Calculated properties

1. trigonal CdPbS$_2$ (P3m1, trigonal), at 1 GPa: CHGNet 0.3.0 (machine-learned potential) average volume per atom 29.2 Å^3/atom
2. Li2HfMoO6 (C2), -2.4% biaxial strain in the (010) plane, other dimensions held: PET-OMAD-S (machine-learned potential) strain energy per atom 6.328 meV atom⁻¹, avg. in-plane stress (+ = tension) -3.794 GPa